Computed values

* diamond cubic Si, point defect Tl_Si, charge state -1: hybrid DFT (HSE06) Tl–Si distance to the 4 nearest Si neighbors 2.51 Å, radial force constant k_r between Tl and each of its 4 nearest Si neighbours 7.4 eV/Å²